{"compound": "rutile tin dioxide", "system": "Cu_Sn center, charge 0, spin 3/2, about C2v symmetry, nucleus: O with 1 Cu at 1.92 Å and 2 Sn at 2.05 Å, 1.92 Å from the atom with the most spin", "method": "r²SCAN on HSE06 geometries", "remark": "the ground state is unsure; in a test radical the isotropic part was over 25% off the all-electron value", "¹⁷O hyperfine coupling (Axx + Ayy + Azz)/3 [MHz]": -27.4, "anisotropic ¹⁷O hyperfine coupling constant b (A∥ = a + 2b) [MHz]": -8.22}
{"compound": "aluminum arsenide", "space_group": "F-43m, cubic", "system": "relaxed [111] tensile loading at a fixed hydrostatic pressure of 8 GPa, with the pressurized crystal as the stress and strain reference", "method": "RPBE", "tensile stress (true) at 15% extension [GPa]": 18.5, "tensile stress (true) at 17.5% extension [GPa]": 20.2, "tensile stress (true) at 20% extension [GPa]": 21.3, "tensile stress (true) at 22.5% extension [GPa]": 21.5, "tensile stress (true) at 25% extension [GPa]": 21.2, "tensile stress (true) at 27.5% extension [GPa]": 20.1}
{"compound": "amorphous SiO2 with 4.1 OH per nm²", "system": "reaction O-H* + O-SiI3* → (O)2SiI2* + HI (later ligand exchange; following O-H* + SiI4 → O-SiI3* + HI; the grafted Si is bonded to one O of the surface), 1.45 nm² cell", "method": "r²SCAN+rVV10", "remark": "one patch of a glass that a learned potential made", "zero-point vibrational energy correction to the barrier height [eV]": -0.04, "zero-point correction to ΔE_rxn, to the separated products [eV]": -0.14}
{"compound": "Ni2Al3", "space_group": "P-3m1, trigonal", "system": "Mo_Al center, lowest-energy inequivalent site", "method": "RPBE on r²SCAN geometries", "remark": "not checked against measurements", "heat of solution of molybdenum (references: bulk Mo and bulk Al) [eV]": 2.25}